Task: estimate the r2SCAN meta-GGA result for β-silver selenide.
Answer: Hill-averaged shear modulus GH 14.00 GPa, aggregate Young's modulus Y (VRH) 39.20 GPa, Poisson's ratio from the Hill-averaged bulk and shear moduli 0.401, polycrystalline longitudinal sound velocity 3.224 km s⁻¹, polycrystalline transverse sound velocity 1.313 km s⁻¹ and Debye characteristic temperature from elastic data 162.8 K
When it is measured, the Debye temperature is 141 K (298 K).

Task: estimate the DD-r2SCANH result for BaHSCl [P63mc].
Answer: calculated lowest direct bandgap 6.352 eV

Q: What does DFT (PBEsol) give for WMoIrCo [Pmmm, orthorhombic]?
A: The calculated E_gap is 0.00 eV.

Task: estimate the DFT (PBEsol) result for Ti3Ir2Si3 [P-62m, hexagonal].
Answer: ΔHf -0.78 eV atom⁻¹

Q: What does DFT (PBEsol) give for Sc4SnO8 [C2/m, monoclinic]?
A: The electron effective mass is 0.68 m₀.

Task: estimate the PET-MAD-S 1.6 (machine-learned potential) result for CuNb2Sb3 [P-4m2, tetragonal] ([001] axis strained uniaxially by -0.75%) (remark: without LO-TO splitting).
Answer: highest-frequency Γ mode without LO–TO splitting 216 cm⁻¹

Q: What does r2SCAN meta-GGA give for AlPdGa [P-6m2, hexagonal] (remark: without LO-TO splitting)?
A: The highest-frequency Γ mode without LO–TO splitting is 230 cm⁻¹.

Task: estimate the r2SCAN+SOC result for YRuAl [P-6m2, hexagonal].
Answer: electronic DOS in a window of about ±0.2 eV centered on the Fermi energy 0.594 states/eV per atom and average band velocity magnitude at EF 5.019 10⁵ m/s

Q: What does AM05 give for BaRhSi3 [I4mm]?
A: The atomic volume is 18.9 Å³/atom.

Task: estimate the PET-OMat-S (machine-learned potential) result for Ba2Ni2SnSbGe4 [Amm2, orthorhombic].
Answer: atomic volume 22.7 Å³/atom

Q: What does r2SCAN meta-GGA give for KLaTi2O6 [C2/m, monoclinic]?
A: The static dielectric constant is 16.9.

Q: What does r2SCAN+D3(BJ) give for Mo2W2Se7S [Cm, monoclinic]?
A: The frequency of the lowest Γ-point optical mode (negative values denote imaginary frequencies) is 24.71 cm⁻¹.

Task: estimate the DFT (PBEsol) result for Sr2Ca2Mg2SbAsP2 [Cm, monoclinic].
Answer: ΔHf -1.04 eV atom⁻¹

Task: estimate the SevenNet-l3i5 (machine-learned potential) result for Ti2PtNiGe2 [R3m, rhombohedral].
Answer: elastic stiffness c44 44.50 GPa, Poisson's ratio from the Hill-averaged bulk and shear moduli 0.363, polycrystalline longitudinal sound velocity 5.057 km s⁻¹, polycrystalline transverse sound velocity 2.342 km s⁻¹ and Debye characteristic temperature from elastic data 309.2 K

Task: estimate the DFT (PBEsol) result for GdSH [P6_3/mmc, hexagonal].
Answer: electron effective mass 0.80 m₀

Task: estimate the r2SCAN+rVV10 result for YTiNi4Ga2 [P-6m2, hexagonal].
Answer: electronic DOS in a window of about ±0.2 eV centered on the Fermi energy 0.693 states/eV per atom

Q: What does HSE06 hybrid DFT give for MgLa2HfO6 [R-3, rhombohedral]?
A: The ΔHf is -3.52 eV atom⁻¹.

Task: estimate the r2SCAN meta-GGA result for Zr3N2 [R-3m, rhombohedral] ([1-100] axis strained uniaxially by -2.4%) (remark: without LO-TO splitting).
Answer: highest-frequency Γ mode without LO–TO splitting 502 cm⁻¹

Task: estimate the r2SCAN+SOC result for Sr4CaTe5 [I4/mmm, tetragonal] (remark: doubtful).
Answer: electron effective mass 0.36 m₀

Task: estimate the DFT (PBEsol) result for TaRuC [P-62m, hexagonal].
Answer: elastic stiffness c33 461.7 GPa, elastic stiffness c44 144.7 GPa, Poisson's ratio from the Hill-averaged bulk and shear moduli 0.338, polycrystalline longitudinal sound velocity 5.973 km s⁻¹, polycrystalline transverse sound velocity 2.956 km s⁻¹ and Debye characteristic temperature from elastic data 437.1 K

Task: estimate the r2SCAN meta-GGA result for Pb2Zn3S3Se2 [R3m].
Answer: hole effective mass (harmonic mean over directions) 0.561 m₀

Q: What does HSE06 hybrid DFT give for CaRh2GaSi [I4mm, tetragonal]?
A: The atomic volume is 17.4 Å³/atom.

Task: estimate the PET-OMat-S (machine-learned potential) result for GaAl5N6 [P3m1, trigonal] ([0001] axis strained uniaxially by -3%).
Answer: E_strained − E_unstrained 12.25 meV per atom and uniaxial tensile stress (negative in compression) -12.00 GPa

Task: estimate the DFT (PBEsol) result for LiMgPtP [F-43m].
Answer: frequency of the lowest Γ-point optical mode (negative values denote imaginary frequencies) -73.93 cm⁻¹

Q: What does r2SCAN meta-GGA give for Rh2CuAl [P4/mmm]?
A: The atomic volume is 12.9 Å³/atom.

Task: estimate the MACE-MPA-0 (machine-learned potential) result for HgZnSe2 [R3m, rhombohedral] (remark: without LO-TO splitting).
Answer: highest-frequency Γ mode without LO–TO splitting 208 cm⁻¹

Task: estimate the N12-SX result for Sc4PAsBiSb [P2/m, monoclinic].
Answer: calculated E_gap 0.00 eV

Q: What does WC give for PdGa2 [I4/mcm, tetragonal]?
A: The electronic DOS in a window of about ±0.4 eV centered on the Fermi energy is 0.394 states/eV per atom.

Task: estimate the r2SCAN meta-GGA result for In3GaP2Sb2 [R3m, rhombohedral] ((0001)-plane biaxial strain: +1.2%) (remark: without LO-TO splitting).
Answer: highest-frequency Γ mode without LO–TO splitting 338 cm⁻¹

Task: estimate the r2SCAN+D3(BJ) result for GaAsSiTe [P3m1, trigonal] (at the lattice parameters of GaAsSiSe).
Answer: average nearest-neighbour interatomic distance 2.411 Å and Te-site bond length averaged over the 3 nearest neighbours 2.559 Å

Q: What does r2SCAN meta-GGA give for SrSe [P63/mmc] (on the lattice of SrTe)?
A: The average nearest-neighbour interatomic distance is 3.372 Å and the Se-site bond length averaged over the 6 nearest neighbours is 3.372 Å.

Q: What does DFT-LDA give for Hf2C [Fd-3m, cubic]?
A: The electronic DOS in a window of about ±0.4 eV centered on the Fermi energy is 0.392 states/eV per atom.